crystal & space group & case & functional & calculated band-gap energy [eV] & lab value \\
\hline
(0 0 1)-oriented rock-salt MgO surface & - & 6.3 Å thick film & DFT (LDA) & 3.90 & bulk MgO (Fm-3m): band gap 7.8 eV (direct) \\
rhombohedral CoRh & R-3m & - & vdW-DF-C09 & 0.00 & - \\